When a surface Hf atom (bonded to 6 O, and to F of the adsorbate; 1.6 Å below the adsorbate-free surface's top heavy atom; one of 3 alike) beside the adsorbed product of the step WF5* → WF4* + F* (earlier: WF6 dissociates at its bond to F) on bare monoclinic HfO2(-111) (coverage 0.76 per nm²) is calculated with PBEsol ΔSCF on r2SCAN+rVV10 geometries (remark: its lab check passed, but had no case like this; its calibration, in a metal, may not carry over; the product may have lower forms; less sure for a transition metal in a compound), the Hf 4f7/2 BE (vs. E_vac of the adsorbate-free surface, one-point calibration to experiment) is 21.46 eV.